DFT results

- hexagonal Ba3IrC3N3 (P63/m), substitutional palladium impurity at the iridium site, 1 in 4: DFT (r2SCAN) a-axis length 9.302 Å, c 5.800 Å, mean distance between the dopant and its 3 nearest neighbours 1.950 Å, atomic volume change ΔΩ/Ω_0 0.874 %
- monoclinic InGaAlN3 (Cc), substitutional silicon impurity at the nitrogen site (next to 1 Al, 2 Ga and 1 In), 16.7% Si: DFT (r2SCAN) a-axis length 10.12 Å, b-axis lattice constant 5.877 Å, c 5.598 Å, mean distance between the dopant and its 4 nearest neighbours 2.396 Å, atomic volume change ΔΩ/Ω_0 13.33 %
- orthorhombic CuIrGeS4 (Imma): DFT (r2SCAN) a-axis length 6.983 Å, b-axis lattice constant 7.115 Å, c 9.804 Å
- RbKAuSb (Amm2), Te substituting for Sb (10-fold site), 1 in 8: DFT (r2SCAN) (remark: doubtful) a-axis length 6.746 Å, c 7.991 Å, mean distance between the dopant and its 2 nearest neighbours 2.963 Å, atomic volume change ΔΩ/Ω_0 -0.042 %
- polar orthorhombic ZrO2, substitutional cadmium impurity at the zirconium site, 12.5% Cd: DFT (r2SCAN) a-axis length 5.283 Å, b-axis lattice constant 5.115 Å, c 5.142 Å, mean distance between the dopant and its 7 nearest neighbours 2.332 Å, atomic volume change ΔΩ/Ω_0 1.613 %
- CsCaAt3 (Cmcm), I substituting for At (4-fold site), 5.56% I: DFT (r2SCAN) a-axis length 4.783 Å, b-axis lattice constant 16.25 Å, c 12.42 Å, mean distance between the dopant and its 2 nearest neighbours 3.162 Å, atomic volume change ΔΩ/Ω_0 -0.275 %
- rhombohedral CuInO3 (R3m): DFT (r2SCAN) a-axis length 3.402 Å, c 16.85 Å, theoretical density 6.675 g cm⁻³, mean nearest-neighbour distance 1.928 Å, separation of the closest pair of atoms 1.836 Å
- monoclinic Ag2SnSe3 (Cm), substitutional vanadium impurity at the tin site, 1 in 6: DFT (r2SCAN) a-axis length 7.416 Å, b-axis lattice constant 12.70 Å, c 6.991 Å, mean distance between the dopant and its 4 nearest neighbours 2.373 Å, atomic volume change ΔΩ/Ω_0 -1.851 %
- hexagonal Ag3CuIn3 (P63/mmc): DFT (r2SCAN) a-axis length 8.414 Å, c 4.503 Å, theoretical density 8.800 g cm⁻³, mean nearest-neighbour distance 2.725 Å, separation of the closest pair of atoms 2.692 Å
- monoclinic TaNb5V2C4 (Pm): DFT (r2SCAN) a-axis length 5.281 Å, b-axis lattice constant 3.096 Å, c 9.763 Å
- triclinic NaGa5S9 (P1), middle pair: DFT (r2SCAN) a-axis length 6.511 Å, b-axis lattice constant 6.586 Å, c 18.14 Å, shortest Na–Na distance 3.826 Å
- orthorhombic Mn5Fe (Cmmm): DFT-PBEsol (remark: doubtful) a-axis length 3.492 Å, b-axis lattice constant 10.57 Å, c 3.436 Å, theoretical density 8.653 g cm⁻³, mean nearest-neighbour distance 2.435 Å, separation of the closest pair of atoms 2.429 Å
- cubic V6RhGa (Pm-3), substitutional silver impurity at the rhodium site, 1 in 4: DFT (r2SCAN) a-axis length 4.761 Å, mean distance between the dopant and its 12 nearest neighbours 2.705 Å, atomic volume change ΔΩ/Ω_0 0.919 %
- tetragonal NiAl2O4 (I41/amd), substitutional hydrogen impurity at the oxygen site, 1 in 16: DFT-PBEsol a-axis length 5.700 Å, c 8.089 Å, mean distance between the dopant and its 4 nearest neighbours 1.994 Å, atomic volume change ΔΩ/Ω_0 0.001 %
- tetragonal CaGeN (P4/nmm): DFT (r2SCAN) a-axis length 3.643 Å, c 7.172 Å
- Ca, thin film exposing the (0001) face, about 13 Å thick: DFT-PBEsol a-axis length 3.841 Å, mean nearest-neighbour distance 3.825 Å, thickness d from the bottommost to the topmost atom 9.449 Å